the CH3C(O)CHC(CH2)O–NiSi(010) adsorption system (nickel/silicon surface termination, Miller indices in the b < a < c setting) was studied in rev-vdW-DF2, where its minimum adsorbate–surface C–Si distance equals 2.00 Å, its minimum adsorbate–surface O–Si distance equals 1.71 Å, its minimum adsorbate–surface C–Ni distance equals 2.18 Å, its longest intra-adsorbate C-C bond length equals 1.50 Å and its max. C-O bond length (adsorbate) equals 1.40 Å. CH3C(CH)N adsorbed on Si-terminated CoSi2(111) was studied in rev-vdW-DF2, where its minimum adsorbate–surface C–Si distance equals 1.84 Å, its minimum adsorbate–surface C–Co distance equals 2.35 Å, its minimum adsorbate–surface N–Si distance equals 1.76 Å, its minimum adsorbate–surface N–Co distance equals 1.97 Å, its max. C-H bond length (adsorbate) equals 1.11 Å and its longest intra-adsorbate C-C bond length equals 1.50 Å.